Simulation summary

crystal & space group & system & theory & remark & result \\
\hline
a-InGaZnO (In:Ga:Zn = 3:2:1) & - & O atom (neighbours Ga at 1.83 Å (which has 5 O), In at 2.07 Å (5 O), In at 2.13 Å (6 O)), defect-free quenched configuration #7 & HSE06 ΔSCF on r²SCAN geometries & not checked against measurements; a learned potential made the glass & O 1s core-level binding energy shift relative to the O average in the defect-free film 0.16 eV \\
reaction Ir(EtCp)(chd)* → Ir(cyclo[CH2CHCHCHCHCH])(EtCp)* + H* on Ir(111) precovered with 5.6 NH per nm² & - & 1.61 nm² cell, chd: 1,3-cyclohexadiene & harmonic transition-state theory on r²SCAN+rVV10//rev-vdW-DF2 & the same calculation in rev-vdW-DF2 missed its lab check on clean surfaces' barriers; the layer rearranges into a lower form than its reference; counts from the reactant's rearranged layer; the search may have missed a lower arrangement of the layer; may be too fast, as any rise to the separated fragments isn't counted & log₁₀ of the forward rate constant k_f (s⁻¹) at 200 °C 2.3; log₁₀ of the forward rate constant k_f (s⁻¹) at 300 °C 4.2; log₁₀ of the forward rate constant k_f (s⁻¹) at 400 °C 5.5 \\
amorphous In-Ga mixed oxide with a molar In-to-Ga ratio of 1:5 & - & 12 O atoms (those within 4 Å of the defect) at interstitial H (charge -1; as H on metal; nearest metals Ga at 1.6 Å, Ga at 2.9 Å, In at 3.4 Å, In at 3.4 Å and Ga at 3.5 Å) & r²SCAN & not checked against measurements; a learned potential made the glass; usually not the lowest form at this charge; without the cell's charged background, about 0.2 eV higher per unit of positive charge & mean initial-state O 1s core-level shift (CLS) in binding energy vs. the same atoms without the defect -0.03 eV \\
ZrB₂ & P6/mmm & Os substitutional on B (Os_{B}) & r²SCAN & - & Bader charge on Os -1.50 e; Os magnetic moment 0 Bohr magnetons; relaxation volume 18.0 Å^3; d_min(Os-B) 2.03 Å \\
Os & P63/mmc & N trapped at a vacancy, N next to 3 Os & PBEsol on rescaled r²SCAN geometries & not checked against measurements & vacancy trapping energy of interstitial nitrogen neglecting zero-point energy (positive when trapping is favorable) 2.30 eV; trapping energy of interstitial nitrogen at the vacancy (positive if trapping is favourable, including r2SCAN zero-point energy) 2.35 eV \\
product complex of the gas-phase protolysis Cu(dmap)2 + HI → Cu(dmap)I + Hdmap & - & doublet; Hdmap: 1-dimethylamino-2-propanol, dmap: 1-dimethylamino-2-propoxide & ωB97X-D3(BJ) & - & ΔS(298 K, 1 bar) relative to separated reactants -147.8 J/(mol K); Σq_Hirshfeld (atoms of reactant 1) 0.26 e; net unpaired spin population on the atoms from the first reactant 0.94 \\
GaAs & - & B substitutional on Ga complexed with As on the Ga site (B_{Ga}–As_{Ga}), q = 0 & r²SCAN & such values missed their lab check; one k-point can split like atoms by about 0.3 eV & initial-state As 3d BE shift vs. pristine bulk (one atom, 4.6 Å from defect center) -0.14 eV \\
HCl/Cu₂O(111) (14.5 molecules nm⁻² adsorbed on the clean surface) & - & surface area of 1.24 nm² per cell & r²SCAN+rVV10 & a rebuilt layer, which a real surface needn't reach & initial-state mean Bader charge of the surface copper atoms that go on to bond 1 added Cl 0.46 e; q_Cu from Bader analysis, averaged over surface Cu with 1 bonded added Cl, after modification 0.58 e; mean length of the intact back bonds to Cu, O before the modification (surface Cu bonded to 1 Cl of the added atoms) 2.545 Å; mean length of the intact back bonds to Cu, O after the modification (surface Cu bonded to 1 Cl of the added atoms) 2.641 Å \\
amorphous In-Ga-Zn oxide (In:Ga:Zn = 5:1:6) & - & H atom (neighbours Zn at 1.87 Å (which has 3 O), In at 2.00 Å (5 O); nearest O at 2.38 and 2.55 Å) at an O vacancy with one H 2.1 Å away (charge -1; as H on metal; the missing O was bonded to 2 In and 2 Zn; the metals nearest to the vacant site are In at 1.4 Å, Zn at 2.2 Å, Zn at 2.6 Å, Zn at 2.7 Å and In at 2.7 Å) & HSE06 on r²SCAN geometries & such values missed their lab check, which had only other elements; a learned potential made the glass; the structure isn't a minimum in HSE06; it may ionize in a larger cell; metals trap two of the electrons, and in HSE06 such forms are almost never as stable as charge +1 & quadrupolar coupling C_Q(²H) 0.041 MHz; EFG asymmetry parameter η 0.13 \\
perovskite-type KTaO₃ in which niobium replaces 6 of the tantalum atoms in 8 formula units & - & one SQS configuration, stress-free cell, SG Cm, axes ordered a ≤ b ≤ c (pseudocubic), single domain, 0 K, fixed strain & GGA-PBEsol & the same calculation in r2SCAN+rVV10 missed its lab check; seems to include a switch that may be irreversible; the cell is polar, so this may be a frozen ferroelectric's response; one mode may be slightly unstable; the soft mode is very sensitive to the pseudopotentials & ΔD/(ε_0 ΔE) along b between E = ±1 MV/cm 261; induced polarization along b at 1 MV/cm (stiffer sense) 4.91 μC/cm2; energy stored per unit volume in a 1 MV/cm field along the stiffer of the ±b directions 2.26 J/cm³; b-axis polarization induced by a 1 MV/cm field of the softer polarity 41.09 μC/cm2; stored energy density at 1 MV/cm along the b axis for the softer field polarity 2.47 J/cm³ \\
HfSiO₄ & I4₁/amd & Zn substitutional on Hf (Zn_{Hf}), overall spin moment 1 μB when the defect charge is -1, 0 μB when it is -2 & DD-r²SCAN & one charge is never the lowest (negative U); the carrier changes its orbital on the way; such barriers missed their lab check, and real ones can be far lower & Marcus barrier for hole capture in charge state -2 0.05 eV \\
HCOOH adsorbate on Ru(101̄5) precovered with ethylcyclopentadienyl at an areal density of 1.8 nm⁻² & - & in-plane cell area 1.69 nm² & r²SCAN+rVV10//rev-vdW-DF2 & the same calculation in rev-vdW-DF2 missed its lab check on clean surfaces; an adsorbed state may be short-lived & adsorption energy, with more negative values meaning stronger binding -1.55 eV \\
sixth intermediate in the aqueous cleavage of the Si-N bond of SiF3-NHSi(OH)3 (a cluster model of silicon nitride) by water (helped by H3PO4) & - & 3 further explicit waters, etchant at 1 mol/L, associative path; at this point: adduct & ωB97M-V/SMD//B3LYP-D4 & - & Wiberg bond index of the Si–N bond to the leaving group 0.41; central Si atomic charge (IAO) 2.02 e; partial charge on the leaving nitrogen from intrinsic atomic orbital analysis -0.97 e; Si-O Wiberg bond order (new bond) 0.75 \\
monoclinic ZrO₂ & - & Y substitutional on Zr complexed with a N substitutional on O (Y_{Zr}–N_{O}), charge -1, spin 1/2, on the O site with 4 Zr at a mean 2.21 Å, about C1 symmetry, nucleus: Zr with 6 O at 2.07 to 2.25 Å and 1 N at 2.25 Å, 2.25 Å from the atom with the most spin & PBEsol on HSE06 geometries & this charge is never the stable one; the sign means little, as η is near 1 & quadrupolar coupling constant of ⁹¹Zr -21.4 MHz \\
ZnF₂(110) + 1 ZnF₂ unit & - & added Zn atom (originally bonded to 5 F) carrying 2 OCH3 (the surface has 2 F fewer), surface area of 1.65 nm² per cell & r²SCAN+rVV10 & - & q_Bader(Zn) 1.40 e; total ligand charge from Bader analysis -1.23 e; Δz of the Zn atom (positive outward) 0.01 Å; shortest bond distance from the Zn atom to the surface 1.94 Å; number of bonds anchoring the zinc atom to the surface that remain 3 \\
TiN & Fm3̄m & P hopping between interstitial positions, resting configuration: P substitutes for N and expels it, in 1 bar PH₃ + 1 bar H₂, ideal dilute solution without compound formation & r²SCAN + harmonic transition-state theory & not checked against measurements; the small cell strains the interstitial, raising its energy; the small cell strains the saddle, raising its energy; a lower path may have been missed & base-10 logarithm of the permeability in atoms per meter per second at 100 °C -113.9; base-10 logarithm of the permeability in atoms per meter per second at 400 °C -52.7; base-10 logarithm of the permeability in atoms per meter per second at 800 °C -24.2 \\